With r²SCAN+U+rVV10, we obtain for monoclinic (NH4)2Fe(C2O4)Cl3·2H2O (P2_1/m, No. 11) a density of states effective mass for electrons of 30 m0, a conduction band effective density of states Nc at room temperature of 4e+21 per cm³, an E(next same-spin CB) − E(lowest CB) of 0.00 eV, a hole mass of 5.3 m0, a DOS effective mass m*_DOS (holes) of 5.8 m0 and a VB effective density of states at room temperature of 3.5e+20 per cm³.
With r²SCAN, we obtain for trigonal SrGa2Ge2 (P-3m1, No. 164) a spectral reflectance R(λ) at 450 nm of 56 %, a spectral reflectance R(λ) at 550 nm of 46 %, a spectral reflectance R(λ) at 633 nm of 47 % and a spectral reflectance R(λ) at 650 nm of 47 %.
Calculations on triclinic Fe4Ti2O9 (P1, No. 1) with r²SCAN+U yield a ΔHf of -2.3 eV per atom.
With r²SCAN+rVV10 shifted to the HSE06 gap, we obtain for CsIrTe2 (R3m) a refractive index perpendicular to the c axis at 589 nm of 5.07 and a refractive index along the c axis at 589 nm of 3.40.
Calculations on monoclinic Ba3(SeO3)2I2 (C2/c, No. 15) with r²SCAN yield a calculated Eg^dir (with SOC) of 4.49 eV.
With r²SCAN, we obtain for orthorhombic TbOsB2 (Pnma, No. 62) a second-order elastic constant C11 of 369 GPa, a second-order elastic constant C12 of 94.8 GPa, a second-order elastic constant C13 of 139 GPa, a second-order elastic constant C22 of 425 GPa, a second-order elastic constant C23 of 156 GPa and a second-order elastic constant C33 of 381 GPa.
Calculations on CaThGa3 (Cmcm) with r²SCAN yield a Ga 4p orbital occupancy per atom of 2.4 and a centre of gravity of the occupied Ga 4p states with respect to the Fermi energy of -2.27 eV.
Calculations on K3PrEr2Se6 (C2/m) with r²SCAN+rVV10 yield an average K Bader charge of 0.80 e, an average Pr Bader charge of 1.90 e, an average Er Bader charge of 1.91 e and an average Se Bader charge of -1.35 e.
With r²SCAN+rVV10, we obtain for rhombohedral BiInS2 (R-3m, No. 166) a Fermi-level density of states of 0.13 per eV per atom.
With r²SCAN, we obtain for orthorhombic SrMgAuZn2 (Imm2, No. 44) an average Sr Bader charge of 1.39 e, an average Mg Bader charge of 1.44 e, an average Au Bader charge of -1.64 e and an average Zn Bader charge of -0.59 e.
With r²SCAN+rVV10, we obtain for monoclinic SnTaS4 (C2/m, No. 12) an EFG tensor eigenvalue Vzz for Sn of 4.84 ×10²¹ V/m², an EFG asymmetry parameter η at the Sn site of 0.23, an EFG tensor eigenvalue Vzz for Ta of -11.4 ×10²¹ V/m², an EFG asymmetry parameter η at the Ta site of 0.37, a Ta quadrupolar coupling constant CQ (absolute value) of 874 MHz and a highest ν_NQR(Ta) of 185 MHz.
With r²SCAN+U+rVV10, we obtain for monoclinic TlTi2Cl6 (C2/m, No. 12) a chlorine 3p band centre (filled states only, valence band top at zero) of -4.20 eV.